Simulation summary

According to r²SCAN, a Zn atom (bonded to 4 O; 3.20 Å from the defect) at interstitial H (charge -1; as H on metal; nearest metals Zn at 1.7 Å, Zn at 1.8 Å, Zn at 2.9 Å, Zn at 3.0 Å and Ga at 3.1 Å) in amorphous ternary oxide containing gallium and zinc in a mole ratio of 1 to 5 (remark: not checked against measurements; a learned potential made the glass; usually not the lowest form at this charge; without the cell's charged background, about 0.2 eV higher per unit of positive charge; with the core hole its sign may differ) has an initial-state chemical shift of the Zn 1s binding energy from its mean in the defect-free film of -0.05 eV and an initial-state ΔBE(Zn 1s) vs. the same atom without the defect of 0.07 eV.
According to r²SCAN, a Zn atom (bonded to 4 O; 3.30 Å from the defect) at an O vacancy (charge +2; the missing O was bonded to 2 Ga and 1 Zn; nearest metals Zn at 2.0 Å, Ga at 2.2 Å, Ga at 2.9 Å, Zn at 3.3 Å and Ga at 3.5 Å) in amorphous ternary oxide containing gallium and zinc in a mole ratio of 1 to 1 (remark: not checked against measurements; a learned potential made the glass; without the cell's charged background, about 0.2 eV higher per unit of positive charge; with the core hole its sign may differ) has an initial-state chemical shift of the Zn 1s binding energy from its mean in the defect-free film of 0.08 eV and an initial-state ΔBE(Zn 1s) vs. the same atom without the defect of 0.04 eV.
At the r²SCAN level, a Zn atom (bonded to 3 O and 1 H; to 4 O without the defect; 1.66 Å from the defect) at interstitial H (charge -1; as H on metal; nearest metals Zn at 1.6 Å, Zn at 1.7 Å, Zn at 2.3 Å, Zn at 2.5 Å and Ga at 2.9 Å) in amorphous ternary oxide containing gallium and zinc in a mole ratio of 1 to 2 (remark: not checked against measurements; a learned potential made the glass; usually not the lowest form at this charge; without the cell's charged background, about 0.2 eV higher per unit of positive charge; with the core hole its sign may differ) shows an initial-state chemical shift of the Zn 1s binding energy from its mean in the defect-free film of 0.56 eV and an initial-state ΔBE(Zn 1s) vs. the same atom without the defect of 0.07 eV.
According to r²SCAN, a Zn atom (bonded to 3 O and 1 H; to 4 O without the defect; 1.94 Å from the defect) at an O vacancy holding one H (charge -1; as H on metal; the missing O was bonded to 4 Zn; nearest metals Zn at 1.7 Å, Zn at 1.7 Å, Zn at 1.9 Å, Zn at 2.3 Å and Zn at 3.2 Å) in amorphous ternary oxide containing indium and zinc in a mole ratio of 1 to 2 (remark: not checked against measurements; a learned potential made the glass; it may ionize in a larger cell; metals trap two of the electrons, and in HSE06 such forms are almost never as stable as charge +1; without the cell's charged background, about 0.2 eV higher per unit of positive charge; with the core hole its sign may differ) has an initial-state chemical shift of the Zn 1s binding energy from its mean in the defect-free film of 0.65 eV and an initial-state ΔBE(Zn 1s) vs. the same atom without the defect of 0.69 eV.